crystal	space group	system	theory	remark	result	lab value
WTaO5	C2/c, No. 15	-	r²SCAN+U	-	calculated band gap 1.71 eV	-
TaTiNdO6	Pna2_1, No. 33	-	r²SCANh	-	density 7.10 g/cm³; energy above competing phases -17 meV/atom	-
SrPd3O4	Pm-3n	-	r2SCAN meta-GGA	-	shear modulus 71 GPa; Young's modulus 186 GPa	-
zinc-blende RuC	-	-	GGA-PBEsol	-	calculated least direct gap 1.05 eV	-
GeTe	Cmc2_1, No. 36	-	r²SCAN+D4	-	density 4.88 g/cm³; energy above competing phases 134 meV/atom	GeTe (R3m): density 6.19 g/cm³ (298 K)
Au4Sb3	R-3m	-	rev-vdW-DF2	-	volume 22.8 Å³ per atom	-
Ti3ZrN3	Cm, No. 8	-	PBEsol with the coupling to phonons	-	Sommerfeld coefficient γ 10.91 mJ/(mol K²)	-
rhombohedral NbKO3	R3m, No. 160	-	r2SCAN meta-GGA	-	bulk modulus 124 GPa	NbKO3 (orthorhombic, Amm2): bulk modulus 143 GPa (300 K, isothermal, Murnaghan fit up to 12 GPa, X-ray diffraction under pressure)
Hf19N18	R-3, No. 148	-	r2SCAN meta-GGA	-	volume 11.9 Å³ per atom	-
V3Cd2AgBa2O12	I4_1/acd, No. 142	-	r2SCAN meta-GGA	-	volume 14.8 Å³ per atom	-
Hf7Cd2O16	R-3, No. 148	-	r2SCAN meta-GGA	-	magnetic moment 0.00 μB per atom	-
Hf6CN	P-31c, No. 163	-	r2SCAN meta-GGA	-	phonon-limited resistivity at 300 K along the best direction in r2SCAN 137.42 μΩ cm	-
BaCsSb	P6_3/mmc, No. 194	temperature: 300	Boltzmann equation in r²SCAN	-	mean lattice thermal conductivity in r2SCAN at 300 K 0.73 W/(m K); lattice thermal conductivity in its worst direction at 300 K by the Boltzmann equation in r2SCAN 0.73 W/(m K); ratio of the best direction's lattice thermal conductivity to the worst's at 300 K by the Boltzmann equation in r2SCAN 1.02; mean width of the phonons, as a share of their frequency, at 300 K by the Boltzmann equation in r2SCAN 5.90 %; share of the lattice thermal conductivity that is tunnelling between modes at 300 K by the Boltzmann equation in r2SCAN 12.00 %	-
SnBe2As6	C2/m, No. 12	-	r2SCAN meta-GGA	-	shear modulus 31 GPa; Young's modulus 75 GPa	-
OsWTa2	Fm-3m, No. 225	-	r2SCAN meta-GGA	-	formation energy -0.35 eV per atom	-
CuSi2O5	Pnnm, No. 58	-	r2SCAN meta-GGA	the magnetic order is undecided	magnetic moment 0.12 μB per atom	-
Al3Tc3Zr2Sc4	P-3m1, No. 164	(01-11) facet	r2SCAN meta-GGA	-	surface energy 1.92 J/m²	-
InAsTe	Pnma, No. 62	(001) facet	r²SCAN+rVV10	-	surface energy 0.18 J/m²	-
BiAu3La3Sb3	R3c, No. 161	temperature: 900, bands: hse06, carriers: holes, doping: 19	r²SCAN's bands fitted to HSE06's (with spin-orbit coupling)	-	band gap of the bands used, in HSE06 with spin-orbit coupling 0.66 eV	-
TiCr2O7	C2, No. 5	-	r²SCAN+U	the magnetic order is undecided	magnetic moment 0.20 μB per atom	-
InAu2Y2	P4/mbm, No. 127	-	phonons alone in r²SCAN, at 300 K	-	mean free path of electrons at 300 K in r2SCAN 4.3 nm	-
TiGe2O6	P4_2/mnm, No. 136	-	HSE06 hybrid DFT	-	calculated least direct gap 3.31 eV; calculated band gap with spin-orbit coupling 3.31 eV; density 5.54 g/cm³; energy above competing phases 39 meV/atom	-
wurtzite BeTe	P6_3mc, No. 186	-	r2SCAN meta-GGA	-	volume 22.7 Å³ per atom	-
InSbSe	P2/m	-	r²SCAN+rVV10	-	density 5.93 g/cm³; energy above competing phases 31 meV/atom; cohesive energy 3.14 eV/atom	-
ordered ScZr0.8Ti0.2CoNiAs2	R3m, No. 160	-	r2SCAN meta-GGA	-	formation energy -0.94 eV per atom	-
Be2PN3	Cmc2_1, No. 36	temperature: 300	r2SCAN meta-GGA	-	lattice thermal conductivity in its best direction at 300 K by the Boltzmann equation in r2SCAN 137.37 W/(m K); mean lattice thermal conductivity with one isotope of each element at 300 K by the Boltzmann equation in r2SCAN 114.86 W/(m K); share of the heat-carrying phonons' scattering that is by four-phonon collisions at 300 K by the Boltzmann equation in r2SCAN 2.8 %; free path beyond which half of the heat is carried at 300 K by the Boltzmann equation in r2SCAN 135.0 nm; lattice thermal conductivity along a at 300 K by the Boltzmann equation in r2SCAN 96.56 W/(m K); lattice thermal conductivity along b at 300 K by the Boltzmann equation in r2SCAN 110.03 W/(m K)	-
HoScMg	Pnma	(102) surface	GGA-PBEsol	-	surface energy 1.15 J/m²	-
BiLiKCsO3	P2_1/m, No. 11	(10-1) facet	r2SCAN meta-GGA	-	surface energy 0.24 J/m²	-
BP	P6_3mc, No. 186	-	r²SCAN+rVV10	-	density 2.99 g/cm³; energy above competing phases -302 meV/atom; cohesive energy 5.42 eV/atom	BP (F-43m): cohesive energy 5.04 eV per atom (heats of formation); BP (zincblende, F-43m): density 2.94 g/cm³
Pt3Se4	R-3m	-	optB86b-vdW	-	calculated band gap 0.00 eV	-
Pt2Li	R-3m, No. 166	-	r2SCAN meta-GGA	-	formation energy -0.40 eV per atom	-
TiTa2Nb2N6	C2/m	-	GGA-PBEsol	-	formation energy -1.36 eV per atom	-